At the transition-state theory on rev-vdW-DF2//r2SCAN+rVV10 level, the reaction Si-H* + B2H6 → Si-B2H5* + H2 (ligand exchange on a hydrogen-ended surface) on H-saturated Si(100)-(2×1) dimer surface, one H per dimer atom (surface supercell of 1.18 nm²) (remark: not checked against measurements; other bonds change too) shows a log10 of the rate constant of crossing the barrier in s⁻¹ (from the adsorbed state, 300 °C) of 1.4.
According to transition-state theory on ωB97M-V//r2SCAN+rVV10, the reaction O-H* + SiMe3(NEt2) → O-SiMe2(NEt2)* + CH4 (first ligand exchange) on OH-covered a-SiO2 with 4.1 OH nm⁻² (surface supercell of 1.45 nm²) (remark: r2SCAN+rVV10 missed its lab check on barriers; one patch of a glass that a learned potential made) has a log10 of the rate constant of crossing the barrier in s⁻¹ (from the adsorbed state, 100 °C) of -8.0, a log10 of the rate constant of crossing the barrier in s⁻¹ (from the adsorbed state, 200 °C) of -3.7, a log10 of the rate constant of crossing the barrier in s⁻¹ (from the adsorbed state, 300 °C) of -0.8 and a log10 of the rate constant of crossing the barrier in s⁻¹ (from the adsorbed state, 400 °C) of 1.2.
According to transition-state theory on r2SCAN+rVV10, the reaction Br* + H* → HBr(g) (recombinative desorption) at the two atoms of one dimer (Ge-Br and Ge-H) on silicon (001)-2x1 passivated with chlorine except at the sites involved (simulation cell of area 2.36 nm²) (remark: this method missed its lab check on barriers; the products lie above the transition state) has a log10 of the rate constant of crossing the barrier in s⁻¹ (400 °C) of 0.3, a log10 of the rate constant of crossing the barrier in s⁻¹ (600 °C) of 3.3, a log10 of the rate constant of crossing the barrier in s⁻¹ (800 °C) of 5.2 and a log10 of the rate constant of crossing the barrier in s⁻¹ (1000 °C) of 6.5.
At the transition-state theory on ωB97M-V//r2SCAN+rVV10 level, the reaction N-H* + Hf(OMe)4 → N-Hf(OMe)3* + MeOH (first ligand exchange) on β-phase Si3N4(0001) with surface group densities of 6.0 nm⁻² (NH2) and 6.0 nm⁻² (NH) (surface supercell of 1.50 nm²) (remark: r2SCAN+rVV10 missed its lab check on barriers; the products lie above the transition state) shows a log10 of the rate constant of crossing the barrier in s⁻¹ (from the adsorbed state, 100 °C) of 2.5, a log10 of the rate constant of crossing the barrier in s⁻¹ (from the adsorbed state, 200 °C) of 4.7, a log10 of the rate constant of crossing the barrier in s⁻¹ (from the adsorbed state, 300 °C) of 6.1 and a log10 of the rate constant of crossing the barrier in s⁻¹ (from the adsorbed state, 400 °C) of 7.1.